First-principles data

tripotassium vanadate [I-42m, #121] by DD-r2SCANH → calculated band gap 7.44 eV